r2SCAN+rVV10 predicts that a (0001)-oriented intermetallic IrAl3 surface (P63/mmc, #194) (film 15.5 angstroms in thickness) has a work function of 3.80 eV.

HSEsol predicts that Nb substituting for Ti in Cs2TiP2 (Ibam) (1 in 6) has a theoretical widest gap near the Fermi level of 0.475 eV, a theoretical gap between filled and empty levels of 0.475 eV, a net spin moment of the cell of 1 μB and a largest spin moment on one atom of 0.314 μB.

PBEsol gives the calcium cobalt palladium germanide CaCoPdGe2 (I-4m2, #119) a lattice constant a of 4.073 Å and a lattice constant c of 10.28 Å.

HSE06 predicts that the (010) surface of zirconium cobalt silicide ZrCoSi (Pnma, #62) (film 7.6 angstroms in thickness) has a work function of 4.19 eV.

PET-OMat-S (machine-learned potential) predicts that a (10-10)-oriented intermetallic Ca2Mg3Ag surface (P63/mmc, #194) (film 5.3 angstroms in thickness) has a surface energy of 0.61 J/m².

PBEsol gives Cu substituting for Ga in CaRh2GaSi (P4/nmm) (1 in 6) (remark: doubtful: it relaxed to a cell whose proportions differ from the given one's by over 8%) a density of states within about 0.4 eV of the Fermi level of 0.359 states/eV per atom.

DD-RSH-CAM predicts that RbGeSbBr6 (P312, #149) has a theoretical widest gap near the Fermi level of 4.279 eV and a theoretical gap between filled and empty levels of 4.279 eV.

PBEsol gives an Al_Ga^0 center (site 3 of 4) in gallium aluminum nitride Ga2AlN3 (Pm, #6) (24-site supercell, all Δμ = 0 relative to the elemental phases) a formation energy of -1.74 eV.